ZnBi2O4 (space group C2/m) by HSE06 → theoretical smallest direct gap 3.477 eV
CaHgBr2 (space group R-3m), (11-20) surface, 6.2 Å film by PBEsol → theoretical smallest direct gap 3.199 eV